| crystal | theory | remark | thermochemical threshold energy at 0 K [eV] |
|---|---|---|---|
| gas-phase dissociative ionization e⁻ + SnMeBr3 → SnMeBr2 + Br⁺ + 2 e⁻ | CCSD(T)//ωB97X-D3(BJ) | not checked against measurements | 14.89 |